{"compound": "CsCl-type CsI", "space_group": "Pm-3m", "system": "at 4 GPa", "method": "SCAN", "conduction-band effective mass [mₑ]": 0.44, "experimental value": "CsI (CsCl type, Pm-3m) at ambient pressure: electron mass 0.42 m_e (band mass, not polaron mass)"}
{"compound": "HfGeO₄", "space_group": "P4̄m2", "method": "DFT-r2SCAN", "conduction-band effective mass [mₑ]": 0.29}
{"compound": "PbSnO₃", "space_group": "P4mm", "method": "DFT (LDA)", "conduction-band effective mass [mₑ]": 0.27}
{"compound": "Cd₅HgSTe₅", "space_group": "Cm", "method": "DFT-PBE", "remark": "doubtful: the gap is so narrow that the bands may be inverted", "conduction-band effective mass [mₑ]": 0.03}
{"compound": "GeSn₃S₅Se₃", "space_group": "Pm", "system": "biaxially strained by +1.6% in the (001) plane", "method": "DFT (LDA)", "remark": "doubtful: the gap is so narrow that the bands may be inverted", "conduction-band effective mass [mₑ]": 0.11}
{"compound": "Ba₂AlNbO₆", "space_group": "P4/mmm", "method": "PW91", "remark": "doubtful: the gap is so narrow that the bands may be inverted", "conduction-band effective mass [mₑ]": 0.40}
{"compound": "AlTiNbO₆", "space_group": "P4₂nm", "method": "DFT-PBE", "conduction-band effective mass [mₑ]": 1.31}
{"compound": "BaSr2Sb2", "space_group": "Cmc21", "method": "DFT-PBEsol", "remark": "doubtful: the gap is so narrow that the bands may be inverted", "conduction-band effective mass [mₑ]": 0.28}
{"compound": "SnGe₂SiO₈", "space_group": "Cmm2", "system": "biaxially strained by +2% in the (001) plane", "method": "vdW-DF-cx", "conduction-band effective mass [mₑ]": 0.21}
{"compound": "10H-SiC", "space_group": "P3m1", "system": "under uniaxial strain of +1.2% in the [11̄00] direction", "method": "DFT-PBE", "conduction-band effective mass [mₑ]": 0.49, "experimental value": "unstrained SiC (alpha, wurtzite, P63mc): electron mass 0.6 m_e (300 K)"}
{"compound": "CsRbCl2", "space_group": "P4/mmm", "system": "+1% biaxial strain in the (001) plane", "method": "RPBE", "conduction-band effective mass [mₑ]": 0.38}
{"compound": "rock-salt CaS", "system": "biaxially strained by -0.75% in the (001) plane", "method": "PBE+D3", "remark": "doubtful", "conduction-band effective mass [mₑ]": 0.41}